DFT results

Compound	System	Method	Remark	Zinc-67 quadrupolar coupling C_Q [MHz]	Quadrupole asymmetry parameter η
low-density amorphous InGaZnO4 (5.24 g/cm³)	Zn atom (neighbours O at 1.94, 2.05 and 2.09 Å; H at 1.54 Å; nearest metal Ga at 2.70 Å; 1.54 Å from the defect) at an O vacancy holding one H (charge -1; as H on metal; the missing O was bonded to 2 In and 2 Zn; nearest metals In at 1.7 Å, Zn at 1.8 Å, In at 2.1 Å, Zn at 2.3 Å and Ga at 3.4 Å)	HSE06 on r2SCAN geometries	such values missed their lab check; a learned potential made the glass; it may ionize in a larger cell; metals trap two of the electrons, and in HSE06 such forms are almost never as stable as charge +1; the sign means little, as η is near 1	-42.2	0.98